Formula  Space group  Case  Functional  Remark  Result  observed
WZ GaAs  -  Ti on the Ga site, 1 of 24 replaced  RS-DDH  doubtful  theoretical maximum gap around the Fermi energy 1.055 eV  undoped GaAs (cubic, F-43m): band gap = 1.4 eV (298 K)
YSc₃In₂N₆  #38  neutral N monovacancy (next to 2 In, 3 Sc and 1 Y), cell size N_atoms = 24  r2SCAN  -  theoretical maximum gap around the Fermi energy 0.294 eV; theoretical energy gap between occupied and unoccupied states 0.000 eV  -
CsClF₆  #148  neutral H interstitial defect, cell size N_atoms = 24  RS-DDH  -  theoretical maximum gap around the Fermi energy 5.213 eV; theoretical energy gap between occupied and unoccupied states 5.213 eV; total spin moment ms of the cell 1 μB; maximum local spin moment 0.536 μB  -
LN-type ZnTiO₃  -  -  r2SCAN+rVV10  -  theoretical maximum gap around the Fermi energy 3.227 eV; theoretical energy gap between occupied and unoccupied states 3.227 eV  ZnTiO3 (R-3): band gap = 3.06 eV
In₃Ga₂AlSb₆  #3  -  HSE06  -  theoretical maximum gap around the Fermi energy 0.588 eV; theoretical energy gap between occupied and unoccupied states 0.588 eV  -
La2Zn2AsSbO2  P4mm  -  HISS+SOC  -  theoretical maximum gap around the Fermi energy 0.905 eV; theoretical energy gap between occupied and unoccupied states 0.905 eV  -
Pb₆S₂Se₃Te  #6  -  GW (G0W0@r2SCAN)  -  theoretical maximum gap around the Fermi energy 0.644 eV; theoretical energy gap between occupied and unoccupied states 0.644 eV  -
ScInGa2O6  Cm  S substituting for O (next to 3 Ga), 1 in 18  r2SCAN+D3(BJ)-ATM  -  theoretical maximum gap around the Fermi energy 2.556 eV; theoretical energy gap between occupied and unoccupied states 2.556 eV  -
BaCaMnTe₃  #63  As on the Te site (6-fold site), 1 of 18 replaced  r2SCAN  not the ground state  theoretical maximum gap around the Fermi energy 0.920 eV; theoretical energy gap between occupied and unoccupied states 0.000 eV  -
Pb₆SnS₇  #71  -  HISS+SOC  -  theoretical maximum gap around the Fermi energy 0.311 eV; theoretical energy gap between occupied and unoccupied states 0.311 eV  -
Cs2Al2As2O9  P-1  P substituting for As, 1 in 8  PBEsol  -  theoretical maximum gap around the Fermi energy 3.974 eV; theoretical energy gap between occupied and unoccupied states 3.974 eV  -
weberite-type Gd₃TaO₇  #20  -  HSE06  -  theoretical maximum gap around the Fermi energy 4.996 eV; theoretical energy gap between occupied and unoccupied states 4.996 eV; maximum local spin moment 6.946 μB  -